First-principles data

With r2SCAN+rVV10, we obtain for the reaction Hf-O + HF → Hf-F + H-O of one molecule with one Hf-O bond in amorphous La2Hf2O7 (at one typical bond) (remark: this method missed its lab check on reaction energies; a learned potential made the glass; the search is unsure in glasses with a metal; the attacked bond doesn't fully break) a product-state energy with the free molecule plus empty glass as the zero of energy (negative = more stable) of -0.22 eV.